According to r2SCAN, pyrochlore Gd2Hf2O7 has a modulus of elasticity in shear of 101 GPa, an E of 257 GPa, a transverse contraction ratio of 0.27, a theoretical density of 8.90 g cm⁻³, a K of 182 GPa and a universal anisotropy factor AU of 0.01.
According to r2SCAN, Ca4(CN2)N2 (Pnma) has a me* of 0.60 m_0.